Calculated properties

monoclinic Rb2FeAl3 (space group C2/m) was studied in r2SCAN meta-GGA, where its density equals 2.20 g/cm³, its energy above competing phases equals 86 meV/atom, its cohesive energy equals 2.89 eV/atom and its states at Fermi level equals 0.39 per eV per atom. tetragonal ZrTi2Si (space group P4/mmm) was studied in r2SCAN meta-GGA, where its density equals 5.06 g/cm³, its energy above competing phases equals 32 meV/atom, its cohesive energy equals 5.53 eV/atom and its states at Fermi level equals 0.63 per eV per atom. tetragonal BPO4 (boron phosphate) (space group P4_2/m) was studied in r2SCAN+rVV10, where its density equals 2.83 g/cm³, its energy above competing phases equals 150 meV/atom and its cohesive energy equals 5.91 eV/atom. In experiments on BPO4 (tetragonal, I-4), the density is 2.804 g/cm³ (X-ray density, grown by chemical transport). ZnCr2ZrSe6 (space group I41/amd) was studied in r2SCAN+rVV10, where its density equals 5.45 g/cm³, its energy above competing phases equals 48 meV/atom and its cohesive energy equals 4.16 eV/atom. Within HSEsol, Cu4SiTe4 (space group P2221) is found to have a density of 6.52 g/cm³ and an energy above competing phases of 101 meV/atom. hexagonal V2Mo3N6 (space group P6_3/mcm) was studied in r2SCAN meta-GGA, where its density equals 7.11 g/cm³, its energy above competing phases equals -2 meV/atom and its cohesive energy equals 5.85 eV/atom. cubic Mn2ZnAl (space group Fm-3m) was studied in r2SCAN meta-GGA, where its density equals 5.96 g/cm³, its energy above competing phases equals 44 meV/atom, its cohesive energy equals 3.05 eV/atom and its states at Fermi level equals 0.50 per eV per atom. Within r2SCAN meta-GGA, orthorhombic Ba2Y2S5 (space group Pbam) is found to have a density of 4.03 g/cm³, an energy above competing phases of 65 meV/atom and a cohesive energy of 5.42 eV/atom. rhombohedral Ti15CrC13 (space group R3m) was studied in DFT (PBEsol), where its density equals 4.91 g/cm³, its energy above competing phases equals 52 meV/atom and its states at Fermi level equals 0.35 per eV per atom. α-AgVO3 (space group C2/c) was studied in r2SCAN+rVV10, where its density equals 5.06 g/cm³, its energy above competing phases equals 24 meV/atom and its cohesive energy equals 5.19 eV/atom. When AgVO3 (orthorhombic) is measured, the density is 5200 kg/m³. Within r2SCAN+U, monoclinic MgFeInO4 (space group P2/m) is found to have a density of 5.21 g/cm³. monoclinic Mo4RuB4 (space group C2/m) was studied in r2SCAN meta-GGA, where its density equals 9.09 g/cm³, its cohesive energy equals 6.39 eV/atom and its states at Fermi level equals 0.50 per eV per atom. Within r2SCAN+U, tetragonal Cs3MnCl5 (space group I4/mcm) is found to have a density of 3.28 g/cm³ and an energy above competing phases of 6 meV/atom. Experimentally, Cs3MnCl5 (I4/mcm) has a density of 3.35 g/cm³ (Cs3CoCl5 type, directly measured). Within r2SCAN meta-GGA, tetragonal W3Be4B4 (space group I4/mmm) is found to have a density of 10.71 g/cm³, an energy above competing phases of 73 meV/atom, a cohesive energy of 6.03 eV/atom and a states at Fermi level of 0.27 per eV per atom. orthorhombic Mo3CrC3 (space group Amm2) was studied in r2SCAN meta-GGA, where its density equals 8.40 g/cm³, its energy above competing phases equals 36 meV/atom, its cohesive energy equals 6.27 eV/atom and its states at Fermi level equals 0.24 per eV per atom. La3Rh2Pt (space group Pnma) was studied in r2SCAN meta-GGA, where its density equals 9.34 g/cm³, its energy above competing phases equals 34 meV/atom, its cohesive energy equals 5.66 eV/atom and its states at Fermi level equals 0.56 per eV per atom.